Simulation summary

A neutral Y interstitial in YZnGa5 [P4/mmm] (28-atom cell, from the pure elements) was studied in GGA-PBEsol, where its ΔEf equals -2.69 eV.

La at the Zr position (LaZr) in Rb2Ag2ZrS2Se2 [C2, No. 5] (1 in every 4 substituted) was studied in r2SCAN+SOC (remark: doubtful: it includes the strain energy of another functional's geometry), where its substitution energy equals 1.64 eV.

Within r²SCAN, a (110) film of Y4RuCu3 (about 7 Å thick, with Ni for the outermost Cu) is found to have a calculated band gap of 0.00 eV.

La2LuScO6 [P3m1, No. 156] was studied in sX-LDA, where its calculated Eg (direct) equals 5.218 eV.

Within r2SCAN+D3(BJ)-ATM+SOC, a (11-20)-oriented surface of Na2ThF6 [P-31m, No. 162] (11.3 Å thick film) is found to have a surface formation energy of 0.53 J m⁻².

Within HSE, the (001) surface of β-PbO2 [P42/mnm] (8.5 Å film) is found to have a calculated band gap of 1.00 eV. Experiment gives bulk PbO2 (β, P42/mnm) an optical gap of 1.7 eV.

Within GGA-PBEsol, Fe substituting for Pd (next to 8 Pd, 2 W and 2 Zn) in WPd6Zn [P4/mmm] (1 in 24) is found to have a DOS near EF (about ±0.4 eV) of 0.486 states/eV per atom, a spin polarization around the Fermi energy of -16.92 %, a total spin moment ms of the cell of 0.753 Bohr magnetons and a maximum spin magnetic moment on a single atom of 1.780 Bohr magnetons.

Within r²SCAN, a neutral missing Pt atom (Va_Pt) (site 1 of 5) in VPt14Zn [P4/mmm, No. 123] (32-site supercell) is found to have a DOS near EF (about ±0.4 eV) of 1.013 states/eV per atom.

A (110)-oriented surface of KAuC2 [P4/mmm, No. 123] (6.0 Å thick film) was studied in HSE, where its E_vac − E_CBM equals 2.32 eV.

Within GGA-PBEsol, W at the Fe position (WFe) (site 5 of 7) in Fe11Co2Pt2Ni [Pmm2, No. 25] (1 in every 22 substituted) (remark: doubtful: it relaxed to a cell whose proportions differ from the given one's by over 8%) is found to have a substitution energy of 0.48 eV.

Within HSE, a (110) film of InMnI3 (about 8 Å thick (on the ordered crystal's own axes), with Cl for the outermost I) is found to have an E_vac − E_CBM of 3.22 eV.

Cl at the Te position (ClTe) in CaLaCuSe2Te [Cmcm, No. 63] (1 in every 6 substituted) was studied in MACE-MPA-0 (machine-learned potential), where its substitution energy equals -0.45 eV.

Within MACE-MPA-0 (machine-learned potential), PtPd8As2 [C2/m, No. 12] is found to have an atomic volume of 15.7 A^3/atom.

A neutral missing Ba atom (VBa) (15-fold site) in Ba2YB2O6Cl [P21/m, No. 11] (48-atom supercell, referenced to the pure elements) was studied in WC (remark: doubtful: it includes the strain energy of another functional's geometry), where its ΔEf equals 9.62 eV.

A (101)-oriented surface of Hf5NbFe4 [P4/mmm, No. 123] (6.1 Å thick film) was studied in HSE (remark: doubtful), where its DOS near EF (about ±0.2 eV) equals 0.582 states/eV per atom.

Within r²SCAN, Fr2AgInCl6 [Fm-3m, No. 225] is found to have a calculated largest Eg near the Fermi energy of 1.632 eV and a calculated gap between the highest occupied and lowest unoccupied levels of 1.632 eV.

Within GGA-PBEsol, Ta3W2Mo2 [Fmmm, No. 69] is found to have an atomic volume of 16.3 A^3/atom.

Within PET-OMat-S (machine-learned potential), Pb4SnSeTe4 [R-3m, No. 166] is found to have a Hill shear modulus of 19.14 GPa, a Hill-averaged Young's modulus of 49.27 GPa, an elastic tensor component C11 of 63.03 GPa, an elastic tensor component C12 of 21.05 GPa, an elastic tensor component C13 of 31.54 GPa and an elastic tensor component C33 of 52.20 GPa.

Within AM05, Sc3SiS2 [Immm, No. 71] is found to have a DOS near EF (about ±0.4 eV) of 0.332 states/eV per atom.

Within TM, a (100)-oriented surface of CaPtH4 [Immm, No. 71] (5.8 Å thick film) is found to have an ionization energy of 4.86 eV.

Er substituting for La in LaCuO3 [R-3c] (1 in 8) was studied in GGA-PBEsol, where its unit cell dimension a equals 5.470 Å, its cell parameter along the c axis equals 12.95 Å, its ⟨dNN⟩ (dopant site, 9-fold coordination) equals 2.526 Å and its relative change in mean atomic volume equals -0.793 %.

A (101) film of Sr2Sb2Te (about 12 Å thick (on the ordered crystal's own axes), with Nb for the outermost Sb) was studied in r²SCAN, where its work function φ equals 2.79 eV.

Neutral antisite Al on the Ru sublattice (AlRu) (8-fold site) in Ru3CuAl4 [Pmmm, No. 47] (32-atom supercell, referenced to the pure elements) was studied in optPBE-vdW (remark: doubtful: it includes the strain energy of another functional's geometry), where its ΔEf equals 1.38 eV.

Within GAM, CaTi2O4 [Cmcm, No. 63] is found to have a DOS near EF (about ±0.4 eV) of 0.476 states/eV per atom.